PET-OMat-S (machine-learned potential) gives Hf5Co4Pd (space group P4/mmm) a mean atomic volume of 16.2 Å³/atom.

r²SCAN+D3(BJ) gives a 2D slab of H2P2ZrO6 (space group P-3) (2 layers) (remark: doubtful) an effective mass of electrons of 1.02 m_e.